Task: estimate the HSE06 result for AcCsS2 (R-3m).
Answer: theoretical minimum direct band gap 3.68 eV, theoretical Eg (with SOC) 3.50 eV and theoretical SOC-corrected minimum direct gap 3.52 eV

Task: estimate the r²SCAN result for Au2Ba2PdSr2 (C2/m).
Answer: imaginary dielectric function ε2 (interband only) at 3 eV 5.0 and imaginary dielectric function ε2 (interband only) at 5 eV 4.0